First-principles data

| Formula | Space group | Method | Result |
|---|---|---|---|
| Ni4Ga3Ge4 | R-3m | DFT-LDA | bulk modulus 139 GPa |
| Hf3CuBe5 | P-62m | r²SCAN | volume 13.4 Å³/atom |